## ordered CdS0.8Se0.2 (1 0 0) (I-4, No. 82), 18.6 Å thin film
HISS+SOC results
remark: doubtful: it includes the strain energy of another functional's geometry
surface energy σ: 0.82 J m-2

## AgAl (C2/m), (100) surface, 8.2 Å film
DFT (PBEsol) results
surface energy σ: 1.21 J m-2

## Bi2AsS (R-3m), (11-20) surface, 6.0 Å film
DFT (PBEsol) results
surface energy σ: 0.57 J m-2

## B-tantalum(V) oxide (0 0 1) (C2/c, No. 15), 13.4 Å thin film
DFT (PBEsol) results
surface energy σ: 1.69 J m-2